DFT results

Zr8Ge8Sb3AsTe4 [Cmm2, orthorhombic] by DFT-r2SCAN => B_0 97 GPa
Sc4Ti4Nb8C12ON4 [Cm], no spin by DFT-r2SCAN => calculated energy band gap 0.00 eV
Mo31SiO47N [P1, triclinic] by r²SCAN+U => net magnetization 0.04 Bohr magnetons per atom
Rb2BeSiTe2Se2 [Cc] by r²SCAN+rVV10 => atomic volume 30.8 Å³ per atom